[SG4] rhombohedral SnGe3Pb5C [No. 160]: density of states within about 0.4 eV of the Fermi energy = 0.426 states/eV per atom